Compound, Case, Theory, Lowest Hirshfeld spin population on one amido ligand, Highest Hirshfeld spin population on one amido ligand
gaseous GeF2(NH2)2⁻, "doublet, anion of: diaminodifluorogermane", ωB97X-D3(BJ), 0.06, 0.09